Mg2SnPbS2Se2 (Cm), +2% uniaxial strain along [001] | PET-OMAD-S (machine-learned potential) | energy relative to the unstrained cell: 1.608 meV/atom | uniaxial stress, positive in tension: 1.170 GPa
K3In2Br5 (I4/mmm), +1.12% shear strain between [110] and [001] | CAM-B3LYP | energy relative to the unstrained cell: 0.069 meV/atom | shear stress: 0.052 GPa
SnGe (F-43m), +4.5% biaxial strain in the (001) plane | HSE06 | energy relative to the unstrained cell: 31.94 meV/atom | mean in-plane stress, positive in tension: 3.749 GPa
K2CaCdSb2 (P-4m2), +2.4% uniaxial strain along [100], other dimensions held | r²SCAN+rVV10+SOC | energy relative to the unstrained cell: 3.005 meV/atom | uniaxial stress, positive in tension: 1.151 GPa
PbCdSn2Se4 (P2/m), +1.6% biaxial strain in the (001) plane | PET-OMAD-S (machine-learned potential) | energy relative to the unstrained cell: 2.281 meV/atom | mean in-plane stress, positive in tension: 0.904 GPa
RuCoNiAl3 (P4mm), +2% biaxial strain in the (001) plane, other dimensions held | r²SCAN | energy relative to the unstrained cell: 12.95 meV/atom | mean in-plane stress, positive in tension: 8.085 GPa
B4N3P (Cm), -1% biaxial strain in the (001) plane | vdW-DF2 | energy relative to the unstrained cell: 3.231 meV/atom | mean in-plane stress, positive in tension: -6.634 GPa
rutile SnO2 (P42/mnm), +0.75% biaxial strain in the (100) plane | r²SCAN | energy relative to the unstrained cell: 1.218 meV/atom | mean in-plane stress, positive in tension: 2.147 GPa
AgSO4 (P-1), +1.5% biaxial strain in the (010) plane | PET-OMAD-S (machine-learned potential) | energy relative to the unstrained cell: 0.705 meV/atom | mean in-plane stress, positive in tension: 0.500 GPa
SnSi2Ge3 (I-4m2), -1% uniaxial strain along [001] | r²SCAN-L | energy relative to the unstrained cell: 1.113 meV/atom | uniaxial stress, positive in tension: -0.785 GPa
Hg4Zn2S3Se3 (P3m1), -2.25% biaxial strain in the (0001) plane | BEEF-vdW | energy relative to the unstrained cell: 6.848 meV/atom | mean in-plane stress, positive in tension: -1.769 GPa
NaSrAlH6 (F-43m), +4.5% shear strain between [001] and [110] | PET-MAD-S 1.6 (machine-learned potential) | energy relative to the unstrained cell: 1.916 meV/atom | shear stress: 1.234 GPa
CdZn2S2Se (C222), +0.5% biaxial strain in the (001) plane | Stillinger-Weber (force field) (remark: doubtful: it relaxed to a cell whose proportions differ from the given one's by over 8%) | energy relative to the unstrained cell: 0.419 meV/atom | mean in-plane stress, positive in tension: 0.630 GPa
PbTi2SnO6 (Amm2), +3.6% biaxial strain in the (001) plane, other dimensions held | r²SCAN | energy relative to the unstrained cell: 29.79 meV/atom | mean in-plane stress, positive in tension: 8.998 GPa
Cs2HgGeSe4 (I-42m), -3.6% uniaxial strain along [110], other dimensions held | r²SCAN+rVV10+SOC | energy relative to the unstrained cell: 4.447 meV/atom | uniaxial stress, positive in tension: -1.295 GPa
Zn5S4Te (P3m1), -3% uniaxial strain along [1-100], other dimensions held | Stillinger-Weber (force field) | energy relative to the unstrained cell: 11.49 meV/atom | uniaxial stress, positive in tension: -5.619 GPa
Si2CGe (Pmm2), -2.25% uniaxial strain along [010] | HSE06 (remark: doubtful) | energy relative to the unstrained cell: 5.628 meV/atom
Al4N3P (P-43m), +1.5% biaxial strain in the (001) plane | PBEsol | energy relative to the unstrained cell: 3.501 meV/atom | mean in-plane stress, positive in tension: 3.034 GPa
InGaAl2N4 (I-4), -1.5% biaxial strain in the (001) plane | CHGNet 0.3.0 (machine-learned potential) | energy relative to the unstrained cell: 3.224 meV/atom | mean in-plane stress, positive in tension: -2.798 GPa
W2S3Te (P3m1), +2% uniaxial strain along [11-20] | rVV10 | energy relative to the unstrained cell: 4.475 meV/atom | uniaxial stress, positive in tension: 3.442 GPa
CuF3 (R-3c), +2.4% biaxial strain in the (10-10) plane | r²SCAN | energy relative to the unstrained cell: 4.314 meV/atom | mean in-plane stress, positive in tension: 2.536 GPa
LaNiO2 (P4/mmm), -0.8% biaxial strain in the (001) plane | PET-OMat-S (machine-learned potential) | energy relative to the unstrained cell: 1.932 meV/atom | mean in-plane stress, positive in tension: -2.993 GPa
chalcopyrite ZnGeP2 (I-42d), +3.6% biaxial strain in the (001) plane | r²SCAN | energy relative to the unstrained cell: 20.55 meV/atom | mean in-plane stress, positive in tension: 4.405 GPa
zincblende BP (F-43m), -1.2% biaxial strain in the (111) plane | PBEsol+D3(BJ) | energy relative to the unstrained cell: 5.361 meV/atom | mean in-plane stress, positive in tension: -5.938 GPa